Formula & Space group & Functional & Remark & Energy of formation [eV per atom] \\
\hline
MgRb₂CsI₅ & Immm, #71 & r2SCAN meta-GGA & - & -1.69 \\
Zr₂Ta₂CN & P3m1, #156 & r2SCAN+SOC & - & -0.93 \\
ordered NbAs₀.₂₅P₀.₇₅ & C2, #5 & HSE06 hybrid DFT & - & -1.10 \\
MoPdNi4 & F-43m & r2SCAN+rVV10 & doubtful: it includes the strain energy of another functional's geometry & -0.04 \\
Al₄In₂Se₅S & Cm, #8 & PET-OMat-S+D3(BJ) (machine-learned potential) & - & -0.62 \\
Cu2HgTiSe2Te2 & Fmm2 & DFT-LDA & - & -0.32 \\
TiWCrC3 & P3m1 & DFT (PBEsol) & - & -0.27 \\
Ca₅As₈ & C2/m, #12 & LAK & doubtful: it includes the strain energy of another functional's geometry & -0.89 \\
GaAgAu₅ & P4/mmm, #123 & r2SCAN meta-GGA & - & -0.09 \\
NaSnAs & P3m1 & HSE06 hybrid DFT & - & -0.36 \\
LaAgNiZn & R3m & DFT (PBEsol) & - & -0.24 \\
Zr₂Y₃N₄ & P3̄m1, #164 & PET-OMAD-S (machine-learned potential) & - & -1.72 \\
In₃Al₂ScSe₆ & Cm, #8 & DFT (PBEsol) & - & -0.78 \\
Ni2CrS4 & I-42m & vdW-DF-cx & - & -0.66 \\
ordered BaZr₀.₅Ti₀.₅O₃ & Fm3̄m, #225 & DFT (PBEsol) & - & -3.30 \\
RbAuC2 & P42/mmc & DFT (PBEsol) & - & 0.29 \\
ordered In₂Si₁.₅Ge₀.₅O₇ & R3̄m, #166 & MACE-MPA-0 (machine-learned potential) & - & -2.16 \\
LiZnAs & P63mc & DFT (PBEsol) & - & -0.49 \\
ScFeB2O6 & R-3 & r2SCAN meta-GGA & not the ground state & -2.69 \\
ZrK₂ClI₃Br₂ & Cm, #8 & DFT-LDA & - & -1.82 \\
AlGaSe5 & I-4 & vdW-DF-C09 & - & -0.50 \\
WV₄Ti & F4̄3m, #216 & HSE06 hybrid DFT & - & -0.05 \\
ordered Sc₀.₄In₀.₄Al₀.₂N & R3̄m, #166 & HSE06 hybrid DFT & - & -0.91 \\
NbV₄Ge₄ & I4/m, #87 & DFT (PBEsol) & - & 0.01 \\
ordered ZnIn₀.₅Ga₁.₅O₄ & R3̄m, #166 & r2SCAN meta-GGA & - & -1.92 \\
Ta₂YLaO₈ & P2, #3 & DFT-LDA & doubtful: it includes the strain energy of another functional's geometry & -3.63 \\
YRu2Cu2C & P4/mmm & SevenNet-0 (machine-learned potential) & - & -0.13 \\
CdTaTi₂ & Fm3̄m, #225 & MS-B86bl & - & 0.10 \\
AlWNbTi & P4mm, #99 & HSE06 hybrid DFT & - & -0.27 \\
ZrSeS & Cm, #8 & HSE06+D3(BJ) & - & -1.69 \\
Pb₆SSe₃Te₂ & Pmm2, #25 & HSE06 hybrid DFT & doubtful: it includes the strain energy of another functional's geometry & -0.53 \\
Mo₂VN₃ & R32, #155 & OFR2 & - & -0.87 \\